Task: estimate the DFT (r2SCAN) result for a Si dangling bond (backed by two Si and one Ge, a centre of the Pb family) with added H near the interface of SiO2 on Si0.75Ge0.25(001) strained to the silicon lattice (in the Si0.75Ge0.25, 0.9 Å away from interface 1) (remark: one site in one model; a lower structure may be missing; the same calculation in HSE06 missed its lab check).
Answer: energy change upon passivation, with atoms supplied by or released as H2 molecules and the Fermi energy at the center of the Si0.75Ge0.25 bandgap (negative when exothermic) -1.11 eV

Q: What does HISS give for an O vacancy with added 2 H near the interface of SiO2 on Si(001) (model 2) (1.4 Å into the a-SiO2 from interface 1) (remark: one site in one model; not checked against measurements)?
A: The passivation reaction energy referenced to molecular H2 (EF at Si mid-gap, negative = exothermic) is -0.68 eV.